Calculated properties

According to r2SCAN+rVV10 with HSE06 band edges, Fm-3m PbSe (100) on top of P-3m1 HfS2 (0001) (remark: this method missed its lab check) has a conduction offset (film less substrate) of 0.01 eV.
According to r2SCAN+rVV10 with HSE06 band edges, Pnnm Bi2O2S (110) on top of R-3m GeSb2Te4 (0001) (remark: this method missed its lab check) has a conduction offset (film less substrate) of 0.53 eV.
According to r2SCAN+rVV10 with HSE06 band edges, Fm-3m PbSe (100) on top of Ia-3 AgSbF6 (100) (remark: this method missed its lab check) has a conduction offset (film less substrate) of -0.05 eV.
At the r2SCAN+rVV10 with HSE06 band edges level, P-4m2 AlInAs2(112) [zincblende (110)] on I23 Bi12GeO20(110) (remark: this method missed its lab check) shows a conduction offset (film less substrate) of 0.39 eV.